Calculated properties

formula & case & theory & remark & Hirshfeld charge on the B atom [e] & Hirshfeld charge on each Cl atom [e] & Hirshfeld charge on the pyrrolidino ligand [e] & Hirshfeld spin population on the B atom & Hirshfeld spin population on each Cl atom & Hirshfeld spin population on the pyrrolidino ligand \\
\hline
gaseous BCl2(NC4H8)⁻ & doublet, anion of: dichloro(pyrrolidino)borane & ωB97X-D3(BJ) & the ion is at best metastable & -0.10 & -0.28 & -0.34 & 0.61 & 0.10 & 0.19 \\